Benchmark for HF (Cmcm)

### Density
| source | value | notes |
|---|---|---|
| experiment | 1.663 g/cm³ | orthorhombic, 148 K |
| r2SCAN+rVV10 | 2 g/cm³ | calculated |